trigonal Al1 Cu2 Ga1 O4 in P-3m1, #164, (0001) biaxial strain, ε = -2%; WC; electron effective mass m*: 0.52 m_0
cubic rubidium cadmium fluoride in Pm-3m, #221, in the unit cell of CsCdF3; SCAN; electron effective mass m*: 0.44 m_0
AlBiFe2O6 in R3, -0.75% uniaxial strain along [0001]; DFT (PBEsol); electron effective mass m*: 1.63 m_0
hexagonal N8 Sn3 Zr3 in P-6, #174; DFT (PBE); electron effective mass m*: 0.34 m_0
tetragonal O8 Si1 Sn1 Zn4 in I-4, #82; DFT (PBEsol); electron effective mass m*: 0.25 m_0
tetragonal I6 Li1 Na1 O16 in P-4, #81; r2SCAN+D3(BJ)-ATM (remark: doubtful); electron effective mass m*: 1.29 m_0
SnSrTi2O6 in P4/mmm; LDA+U (remark: doubtful); electron effective mass m*: 0.63 m_0
cubic Hf1 O6 Sn1 Sr2 in Fm-3m, #225; r2SCAN+rVV10; electron effective mass m*: 0.36 m_0
tetragonal Ga2 In1 N3 in I-4m2, #119; DFT (r2SCAN); electron effective mass m*: 0.11 m_0
Sr3VMnO8 in R3m, +3% biaxial strain in the (0001) plane; DFT (PBEsol); electron effective mass m*: 1.80 m_0
Li2ZrMoO6 in R3, at 5 GPa; DFT (PBEsol) (remark: doubtful); electron effective mass m*: 1.43 m_0
hexagonal As1 F1 H4 in P63mc, #186; PBE+D4; electron effective mass m*: 0.60 m_0
monoclinic Ge5 Hf1 N8 in Pm, #6; rSCAN; electron effective mass m*: 0.26 m_0
Sc2InN3 in P-3m1, on the lattice of Sc2GaN3; DFT (PBE); electron effective mass m*: 0.51 m_0
tetragonal O2 Pb1 Se1 Zr1 in P4mm, #99, (100) biaxial strain, ε = +1%; GLLB-SC (remark: doubtful); electron effective mass m*: 0.54 m_0
trigonal Al2 As1 Ga6 P7 in P3m1, #156; rSCAN; electron effective mass m*: 0.30 m_0